{"compound": "orthorhombic Ni1 P1 Sc1", "space_group": "Pnma, No. 62", "method": "DFT-LDA", "calculated band gap [eV]": 0.00}
{"compound": "trigonal ordered Cs0.5K0.5CdSb", "space_group": "P-3m1, No. 164", "method": "GGA-PBEsol", "calculated gap between filled and empty levels [eV]": 0.121}
{"compound": "tetragonal Al1 Pd2 Y3", "space_group": "P4/mmm, No. 123", "system": "(110) slab, 7.3 Å thick", "method": "GGA-PBEsol", "work function [eV]": 3.45}
{"compound": "TaNbGa", "space_group": "Fmm2", "method": "RPA@r2SCAN", "energy of mixing from Nb2Ga and Ta2Ga in the I4/mmm structure [meV/atom]": 3.435}
{"compound": "BaPdS2", "space_group": "Cmcm", "system": "(110) surface, 17.0 Å film", "method": "HSE06 hybrid DFT", "mean distance to the nearest neighbour [Å]": 2.543, "distance between the film's outermost nuclei [Å]": 15.26, "shortest distance between two atoms [Å]": 2.331}
{"compound": "orthorhombic Cu1 O3 Si1", "space_group": "Pmma, No. 51", "method": "vdW-DF", "remark": "not the ground state", "largest spin moment on one atom [μB]": 0.622}
{"compound": "rhombohedral Pt1 Ru1", "space_group": "R-3m, No. 166", "system": "(11-20) slab, 4.1 Å thick", "method": "DFT-LDA", "remark": "doubtful: it includes the strain energy of another functional's geometry", "surface energy [J/m²]": 2.97}
{"compound": "InGa4P4As", "space_group": "R3m", "system": "neutral P-on-Ga antisite (site 4 of 4), 30-atom cell, from the pure elements", "method": "OFR2", "remark": "doubtful: it includes the strain energy of another functional's geometry", "formation energy [eV]": 2.75}
{"compound": "orthorhombic Rh4 Sn3 Sr2 Zn1", "space_group": "C222, No. 21", "system": "Al dopant on a Sn site (Al(Sn)) (5-fold site), 1/9 substitution", "method": "GGA-PBEsol", "density of states within about 0.4 eV of the Fermi level [states/eV per atom]": 0.447}
{"compound": "Rh4As4TeSe3", "space_group": "R3", "method": "r2SCAN meta-GGA", "electron effective mass [electron masses]": 0.46}
{"compound": "hexagonal Bi2 Pt1 Sr6", "space_group": "P-62m, No. 189", "system": "(10-10) slab, 15.2 Å thick", "method": "GGA-PBEsol", "surface energy [J/m²]": 0.48}
{"compound": "orthorhombic Al1 Cs1 Se2", "space_group": "Ama2, No. 40", "system": "(110) slab, 13.8 Å thick", "method": "N12-SX", "calculated band gap [eV]": 3.37}
{"compound": "Li2PbO3", "system": "(010) film, about 14 Å thick, with Sn for the outermost Pb", "method": "vdW-DF-cx", "electron affinity [eV]": 4.82}
{"compound": "trigonal Se3 Sn2", "space_group": "P-3m1, No. 164", "system": "freestanding sheet, layer count 1", "method": "r2SCAN+D3(BJ)", "work function [eV]": 5.05}
{"compound": "monoclinic Mo8 Nb1 W2", "space_group": "C2/m, No. 12", "system": "(001) slab, 11.9 Å thick", "method": "HSE06 hybrid DFT", "work function [eV]": 3.97}
{"compound": "Fe4Co2SnSi", "space_group": "P-4m2", "method": "GGA-PBEsol", "formation energy [eV per atom]": -0.19}
{"compound": "triclinic C4 Hg1 Mn1 N4 Se4", "space_group": "P1, No. 1", "system": "P dopant on a Se site (P(Se)), 1/8 substitution", "method": "r2SCAN+rVV10", "largest spin moment on one atom [μB]": 4.114}
{"compound": "Ca2IrB", "space_group": "R3m", "system": "neutral B vacancy, 28-atom cell", "method": "r2SCAN meta-GGA", "mean outward shift of the defect site's first shell of neighbours [Å]": 0.016, "largest shift of a host atom [Å]": 0.135}
{"compound": "tetragonal double perovskite Sr2ZnWO6", "system": "(100) slab, 5.5 Å thick", "method": "HSE12s", "calculated band gap [eV]": 4.79}
{"compound": "hexagonal ordered In0.25Ga0.75Te", "space_group": "P6_3mc, No. 186", "system": "Sn dopant on a Ga site (Sn(Ga)) (site 1 of 3), 1/18 substitution", "method": "DFT-LDA", "remark": "doubtful: it includes the strain energy of another functional's geometry", "substitution energy [eV]": 0.97}
{"compound": "K2TeSe3", "space_group": "P21/c", "system": "As substituting for Se (site 3 of 3), 1 in 12", "method": "HSE06 hybrid DFT", "calculated widest gap near the Fermi level [eV]": 0.592, "calculated gap between filled and empty levels [eV]": 0.000}
{"compound": "Ag1 F4 Pd1", "system": "(100)-oriented film, t_film ≈ 11 Å, surface ∥ parent {110}_tet, Br replacing the outermost F", "method": "r2SCAN meta-GGA", "work function [eV]": 5.64}
{"compound": "orthorhombic Cd1 Pb4 S5", "space_group": "Immm, No. 71", "system": "(100) slab, 8.2 Å thick", "method": "revTPSS", "remark": "doubtful: it includes the strain energy of another functional's geometry", "surface energy [J/m²]": 0.37}
{"compound": "monoclinic Ca4 Rh2 Zn3", "space_group": "C2/m, No. 12", "system": "(100) slab, 14.5 Å thick", "method": "r2SCAN meta-GGA", "surface energy [J/m²]": 0.58}